Simulation summary

Task: estimate the DFT-PBEsol result for diffusion of the pair of substitutional S and a vacancy on Ti sites in bulk C54 TiSi2 (remark: not checked against measurements; the defect's lowest form includes an antisite, and might come apart; a path might leave an antisite behind).
Answer: diffusion barrier 2.91 eV

Task: estimate the DFT-r2SCAN result for diffusion of the N vacancy along the Σ5 (210)[001] symmetric tilt grain boundary in rock-salt ZrN (remark: not checked against measurements).
Answer: migration barrier along [001] 2.15 eV, migration barrier along [1-20] 2.32 eV, lowest-direction migration energy relative to bulk -1.36 eV and migration barrier in the easiest direction minus the bulk's, plus the segregation energy -1.30 eV

Task: estimate the PBEsol on r2SCAN geometries result for Fe_i migration in ditungsten carbide (P-31m) (remark: not checked against measurements).
Answer: Em in the (001) plane 1.84 eV, migration barrier in all three dimensions 1.85 eV and transition-state solution energy of Fe, highest saddle, vs. elemental bulk Fe 4.76 eV

Q: What does RPBE on r2SCAN geometries give for tantalum diffusion by exchange with a vacancy in platinum dialuminide (Fm-3m) (on the Al sublattice, in a pair with one Al vacancy) (remark: not checked against measurements; activation energies built on it missed their lab check)?
A: The migration barrier in all three dimensions is 1.32 eV and the highest transition-state energy among the impurity hops, referenced to the ground-state impurity–vacancy complex is 1.32 eV.

Task: estimate the DFT-r2SCAN result for diffusion of the interstitial O along the coincidence interface of C54 TiSi2(001) with N-terminated wurtzite AlN(000-1) (4:9 commensurate surface cells, twist angle 0.1°, in-plane strains of 2.5% and 1.9% in AlN, axes chosen so that a < b < c) (remark: this method missed its lab check; an idealized interface).
Answer: migration barrier along [110] 1.55 eV, migration activation energy in-plane, at right angles to [110] 1.55 eV, lowest-direction migration energy relative to bulk 1.09 eV and migration barrier in the easiest direction minus the bulk's, plus the segregation energy -1.79 eV

Task: estimate the DFT-PBEsol result for diffusion of the interstitial C along the Σ5 (310)[001] symmetric tilt grain boundary in θ-CuAl2 (remark: not checked against measurements; some host atoms leave their sites in the lowest form).
Answer: migration barrier along [001] 0.50 eV, migration barrier along [1-30] 1.91 eV, lowest-direction migration energy relative to bulk -0.22 eV and migration barrier in the easiest direction minus the bulk's, plus the segregation energy -0.49 eV

Q: What does DFT-PBEsol give for diffusion of the pair of substitutional S and a vacancy on Ir sites in bulk CsCl-type IrAl (remark: not checked against measurements)?
A: The diffusion barrier is 4.36 eV.

Task: estimate the DFT-r2SCAN result for silicon diffusion by exchange with a vacancy in Nb4N3 (I4/mmm) (on the Nb sublattice, in a pair with one Nb vacancy) (remark: not checked against measurements; activation energies built on it missed their lab check).
Answer: Em in the (001) plane 3.62 eV, upper limit on the migration energy for diffusion in all three dimensions 3.96 eV and highest transition-state energy among the impurity hops, referenced to the ground-state impurity–vacancy complex 2.15 eV

Q: What does PBEsol on r2SCAN geometries give for silicon diffusion by exchange with a vacancy in OsAl (Pm-3m) (on the Al sublattice, in a pair with one Al vacancy) (remark: not checked against measurements; an upper bound; activation energies built on it missed their lab check)?
A: The migration barrier in all three dimensions is 3.72 eV and the highest transition-state energy among the impurity hops, referenced to the ground-state impurity–vacancy complex is 3.33 eV.

Task: estimate the RPBE on r2SCAN geometries result for Ni_i migration in molybdenum phosphide (P-6m2) (remark: not checked against measurements).
Answer: migration energy along [001] 1.91 eV, upper limit on the migration energy for diffusion in all three dimensions 3.15 eV and transition-state solution energy of Ni, highest saddle, vs. elemental bulk Ni 4.03 eV

Q: What does DFT-r2SCAN give for Mn_i migration in iridium oxide (P42/mnm) (remark: not checked against measurements)?
A: The migration energy along [001] is 0.19 eV, the migration barrier in all three dimensions is 1.96 eV and the transition-state solution energy of Mn, highest saddle, vs. elemental bulk Mn is 1.04 eV.

Q: What does optB86b-vdW on r2SCAN geometries give for Pd_i migration in dimolybdenum carbide (Pbcn) (b > c > a) (remark: not checked against measurements)?
A: The migration energy along [001] is 0.83 eV, the migration barrier in all three dimensions is 1.87 eV and the transition-state solution energy of Pd, highest saddle, vs. elemental bulk Pd is 6.01 eV.